Simulation summary

Formula; Symmetry; Functional; r²SCAN linear thermal expansion coefficient α_c at 300 K [ppm/°C]; expt.
chalcopyrite CuAlSe₂; I-42d; r²SCAN+rVV10, quasi-harmonic to first order; 4.8; -
zinc-blende BP; F-43m; r²SCAN, quasi-harmonic to first order; 3.1; linear thermal expansion coefficient = 3.6 10⁻⁶/K (300 K)